Crystal & Space group & Case & Method & Remark & Density of states within about 0.2 eV of the Fermi energy [states/eV per atom] \\
\hline
Sn$_8$AuSb & C222, No. 21 & -2.4% biaxial strain in the (001) plane, other dimensions held & GGA-PBE & doubtful: the k-mesh, or the interpolation on it, may be too coarse & 0.524 \\